First-principles data

We ran r2SCAN on a (001)-oriented Rb2SrTc2O5F2 surface [#139] and found that its ionization potential (IP) is 1.58 eV. When a (010)-oriented BN surface [#38] is calculated with r2SCAN, the ionization potential (IP) is 5.11 eV.